Calculated properties

formula, space group, method, result
monoclinic MoP4, #15, r²SCAN, shortest P–P bond length 2.20 Å; shortest Mo–P distance 2.39 Å
monoclinic NbP2, #12, r²SCAN, shortest P–P bond length 2.20 Å; shortest Nb–P distance 2.58 Å
monoclinic MoV3S8, #8, r2SCAN+rVV10, shortest V–S distance 2.34 Å; shortest Mo–S distance 2.39 Å
orthorhombic Sc4As3S, #65, r²SCAN, shortest Sc–As distance 2.70 Å; shortest Sc–S distance 2.70 Å
trigonal ZrH2P2O6, #164, r2SCAN+rVV10, shortest H–P distance 1.40 Å; shortest P–O distance 1.52 Å; shortest Zr–O distance 2.07 Å
rhombohedral YKTe2, #166, r2SCAN+rVV10, shortest Y–Te distance 3.10 Å; shortest K–Te distance 3.48 Å
CsMgCl3, P63/mmc, r2SCAN+rVV10, shortest Mg–Cl distance 2.49 Å; shortest Cs–Cl distance 3.60 Å
BiIrTe, P213, r²SCAN, shortest Ir–Te distance 2.68 Å; shortest Bi–Ir distance 2.75 Å
hexagonal Ta7InO19, #188, r²SCAN, shortest Ta–O distance 1.91 Å; shortest In–O distance 2.32 Å
Gd2Hf2O7, C2/m, r²SCAN, shortest Hf–O distance 1.95 Å; shortest Gd–O distance 2.23 Å
tetragonal CaSiP2, #92, r²SCAN, shortest Si–P distance 2.23 Å; shortest Ca–P distance 2.91 Å
RbAlF4, P4/mmm, r²SCAN, shortest Al–F distance 1.76 Å; shortest Rb–F distance 2.93 Å
SrP8N14, Cmcm, r²SCAN, shortest P–N distance 1.55 Å; shortest Sr–N distance 2.69 Å
cubic HfNa8Sb4, #227, r2SCAN+rVV10, shortest Hf–Sb distance 2.78 Å; shortest Na–Sb distance 3.16 Å; shortest Na–Hf distance 3.18 Å
hexagonal YbEuSi4N7, #186, r²SCAN, shortest Si–N distance 1.70 Å; shortest Yb–N distance 2.28 Å; shortest Eu–N distance 2.87 Å
rhombohedral CsBe2BO3F2, #155, r²SCAN, shortest B–O distance 1.37 Å; shortest Be–F distance 1.53 Å; shortest Cs–F distance 2.97 Å